DFT results

r2SCAN+U shifted to the HSE06 gap gives triclinic Fe₂Cr₃O₁₂ (P-1) a refractive index at 27° from [001] at a wavelength of 589 nm of 2.37, a refractive index at 589 nm for light polarized at 26° to b of 2.40 and a refractive index for 589 nm light polarised at an angle of 32° to the a-axis of 2.42.

r2SCAN meta-GGA gives Zr5Sb (C2/m) an electronic DOS at the Fermi energy of 0.97 per eV per atom.

r2SCAN meta-GGA predicts that tetragonal Y₂PdZn (P4/mmm) has a L* value of 71, a CIELAB a* (+ red, − green) of 2, a b* value of 8 and a chroma (C*_ab) of 8.

r2SCAN meta-GGA predicts that tetragonal Ni₆Cu₂Ga (P4₂/mnm) has a n(Ni 3d) per atom summed over filled states of 8.9, a centroid of the occupied Ni 3d PDOS (E_F = 0) of -1.85 eV, a n(Cu 3d) per atom summed over filled states of 9.7, a centroid of the occupied Cu 3d PDOS (E_F = 0) of -3.17 eV, a n(Ga 4s) per atom summed over filled states of 1.3 and a centroid of the occupied Ga 4s PDOS (E_F = 0) of -7.65 eV.